DFT results

[PBEsol+D3(BJ)] monoclinic ordered Mg0.75Hg0.25S0.5Se0.25Te0.25 (Cm, no. 8): enthalpy of mixing ΔH_mix from the Cm end members Hg4S2SeTe and Mg4S2SeTe = 24.73 meV per atom